{"compound": "polar orthorhombic (space group No. 29, Pca2_1) ZrO2 containing V on 12.5% of cation sites and compensating cation-site vacancies on 3.12% of cation sites", "system": "stress-free, one quasi-random Zr27V4O64 cell, uniform polarization reversal with oxygen crossing the cation planes, through Pbcm", "method": "r²SCAN", "remark": "the same calculation in r2SCAN+rVV10 missed its lab check; real films switch at far lower fields", "intrinsic coercive field from the maximum slope of the switching path, forward [MV/cm]": 21.4, "Ec (intrinsic, max. path slope, backward) [MV/cm]": 27.9}
{"compound": "polar Pca2₁ phase of Hf0.5Zr0.5O2 with 6.25 cat.% Sc and compensating vacancies on 1.56% of O sites", "system": "(111) film at 0% biaxial strain, one quasi-random Hf15Zr15Sc2O63 cell, uniform polarization reversal through the tetragonal structure", "method": "r2SCAN+rVV10", "remark": "this method missed its lab check; real films switch at far lower fields", "intrinsic coercive field from the maximum slope of the switching path, forward [MV/cm]": 11.9, "Ec (intrinsic, max. path slope, backward) [MV/cm]": 11.2}
{"compound": "polar Pca2₁ phase of ZrO2 with 12.5 cat.% Sn", "system": "stress-free, one quasi-random Zr28Sn4O64 cell, uniform polarization reversal through the tetragonal structure", "method": "GGA-PBEsol", "remark": "the same calculation in r2SCAN+rVV10 missed its lab check; real films switch at far lower fields", "intrinsic coercive field from the maximum slope of the switching path, forward [MV/cm]": 8.1, "Ec (intrinsic, max. path slope, backward) [MV/cm]": 10.6}
{"compound": "wurtzite AlN with 16.7% Lu on the cation sublattice", "system": "(0001) film at -2% biaxial strain, one quasi-random Al40Lu8N48 cell, uniform polarization reversal through the layered hexagonal structure", "method": "r2SCAN+rVV10", "remark": "this method missed its lab check; real films switch at far lower fields", "intrinsic coercive field from the maximum slope of the switching path, forward [MV/cm]": 42.5, "Ec (intrinsic, max. path slope, backward) [MV/cm]": 42.2}
{"compound": "gadolinium- and cerium-doped Pca2_1 ZrO2 with the two dopants on 6.25% and 3.12% of the cation sites respectively and 1.56% of the O sites vacant for charge compensation", "system": "stress-free, one quasi-random Zr29Gd2CeO63 cell, uniform polarization reversal with the polar and spacer layers swapping roles", "method": "r2SCAN+rVV10", "remark": "this method missed its lab check; real films switch at far lower fields", "intrinsic coercive field from the maximum slope of the switching path, forward [MV/cm]": 7.0, "Ec (intrinsic, max. path slope, backward) [MV/cm]": 4.1}
{"compound": "polar Pca2₁ phase of HfO2 with 6.25 cat.% Al and compensating vacancies on 1.56% of O sites", "system": "(111) film at +1% biaxial strain, one quasi-random Hf30Al2O63 cell, uniform polarization reversal with the polar and spacer layers swapping roles", "method": "DFT-LDA", "remark": "the same calculation in r2SCAN+rVV10 missed its lab check; real films switch at far lower fields", "intrinsic coercive field from the maximum slope of the switching path, forward [MV/cm]": 15.8, "Ec (intrinsic, max. path slope, backward) [MV/cm]": 11.7}
{"compound": "polar Pca2₁ phase of Hf0.5Zr0.5O2 with 6.25 cat.% Al and compensating vacancies on 1.56% of O sites", "system": "(001) film at -3% biaxial strain, one quasi-random Hf15Zr15Al2O63 cell, uniform polarization reversal through the tetragonal structure", "method": "DFT-LDA", "remark": "the same calculation in r2SCAN+rVV10 missed its lab check; real films switch at far lower fields", "intrinsic coercive field from the maximum slope of the switching path, forward [MV/cm]": 9.8, "Ec (intrinsic, max. path slope, backward) [MV/cm]": 8.7}
{"compound": "polar orthorhombic (Pca21) HfO2 with Ti on 25% of the cation sites", "system": "stress-free, one quasi-random Hf24Ti8O64 cell, uniform polarization reversal with the polar and spacer layers swapping roles", "method": "r2SCAN+rVV10", "remark": "this method missed its lab check; real films switch at far lower fields", "intrinsic coercive field from the maximum slope of the switching path, forward [MV/cm]": 9.2, "Ec (intrinsic, max. path slope, backward) [MV/cm]": 12.4}